DFT results

r2SCAN gives interstitial F at the coincidence interface of B20 CoSi(001) with Ti(0001) (most stable site, one solute atom per 1.15 nm², matched at 6:15 surface cells, rotated by 0°, Ti strained by 3.4% and -0.5%) (remark: an idealized interface, with no sites tried inside the Ti; the partner has distorted; r2SCAN probably overstates its magnetism; a lower, rearranged form isn't counted; may not be fully relaxed; the host has moments that may be an artifact; the interface was relaxed in a higher electronic state) a d_min(F-Ti) at the F solute of 2.01 Å, an atomic magnetic moment of the F solute, Hirshfeld partitioning of 0.01 μB and a site volume of the F solute from Voronoi tessellation of 12.1 Å3.